With r2SCAN, we obtain for Nd2Os3B5 in C2 a bulk modulus B of 179 GPa.